Calculated properties

* Mn₂BiSb (space group P6̄m2): r2SCAN largest atom-resolved magnetic moment 4.02 μB, saturation magnetisation μ_0M_s 0.98 T, absolute spin polarisation at the Fermi level 9 %, energetic preference for ferromagnetism over the lowest-lying alternative ordering 94 meV per magnetic atom
* Fe₂O₂BrF (space group P2₁/m): r2SCAN+rVV10 volume 15 Å3/atom
* SrVMnB₆ (space group Imm2): r2SCAN density 4.86 g cm⁻³, ΔE vs. competing phases 118 meV per atom, energy of cohesion 5.67 eV/atom, electronic density of states at the Fermi level N(EF) 0.33 per eV per atom
* LaSb₅O₁₂ (space group R3̄m): HSE06 calculated direct gap Eg^dir 4.95 eV
* Ti4Nb2Te6Se3 (space group Cm): r2SCAN+D4 volume 24 Å3/atom
* NiZn₂ (space group P4/mmm): r2SCAN shear modulus μ 50 GPa, modulus of elasticity 130 GPa
* GaTaF₆ (space group P1̄): HSE06 calculated direct gap Eg^dir 1.84 eV
* K2SnSeS (space group Pnma): r2SCAN+rVV10 density 3.18 g cm⁻³, ΔE vs. competing phases 25 meV per atom, energy of cohesion 3.31 eV/atom
* PbVO₃ (space group P4/nmm): r2SCAN (remark: the magnetic order is undecided) net spin moment 0.0 μB per atom
* Tl₂BaCl₄ (space group P4/mmm): r2SCAN+rVV10 formation enthalpy -1.9 eV/atom
* CoMn₃O₄ (space group Pm): HSE06 calculated direct gap Eg^dir 1.80 eV, density 4.64 g cm⁻³
* lithium metaphosphate (space group Pbcm), orbitals: Li O P: r2SCAN+D4 calculated smallest direct bandgap minus fundamental bandgap of an isolated layer 0.04 eV, single-layer E_vac − E_VBM (E_vac − EF for a metal) 8.29 eV, work function difference ΔΦ between the two faces of a free-standing layer 0.00 eV, calculated band gap shift of the free-standing single layer relative to the bulk 0.30 eV, total magnetic moment per area of an isolated single layer 0 μB per nm²
* Nb₅Se₄ (space group I4/m): r2SCAN+rVV10 net spin moment 0.0 μB per atom
* WNiIr₂ (space group Pmma): r2SCAN volume 14 Å3/atom
* Li6Dy4S9 (space group R3m): r2SCAN density 4.17 g cm⁻³, ΔE vs. competing phases 66 meV per atom
* Mg4(SO2)(SO4)4 (space group P21/m): r2SCAN+rVV10 volume 11 Å3/atom
* Mn₄Ir₆P (space group I4/mmm): r2SCAN largest atom-resolved magnetic moment 3.53 μB, saturation magnetisation μ_0M_s 0.00 T, absolute spin polarisation at the Fermi level 0.0 %, energetic preference for ferromagnetism over the lowest-lying alternative ordering -278.2 meV per magnetic atom
* RaThBr₆ (space group Cmme): HSE06 calculated band gap Eg 4.3 eV
* RhIrBeAl (space group I4/mmm): r2SCAN volume 12 Å3/atom
* ZnMnO₂ (space group Pna2₁): r2SCAN+U density 5.03 g cm⁻³, ΔE vs. competing phases 8 meV per atom
* lithium lanthanum orthosilicate (space group Cc): r2SCAN density 4.54 g cm⁻³, energy of cohesion 6.31 eV/atom
* lutetium oxide bromide (space group P4/nmm): r2SCAN+D4 density 7.59 g cm⁻³, ΔE vs. competing phases 16 meV per atom
* LaNi₂H₆ (space group P6/mmm): r2SCAN formation enthalpy -0.5 eV/atom
* SiAsH (space group R3): r2SCAN density 3.09 g cm⁻³, ΔE vs. competing phases 38 meV per atom, energy of cohesion 3.34 eV/atom